DFT results

[hybrid DFT (HSE06)] barytocalcite BaCaC2O6, (010) surface, 10.4 Å thick layer: EA = 1.6 eV
[HSEsol] Al2 As1 In1 P2 in No. 8, (010) surface, 6.0 Å thick layer: EA = 4.8 eV
[rVV10] F12 Ni1 Ta2 in No. 2, 2D sheet, 2 monolayers: EA = 6.3 eV
[HISS+SOC] SrBeSbH in P3m1, (11-20) surface, 16.8 Å film: EA = 2.8 eV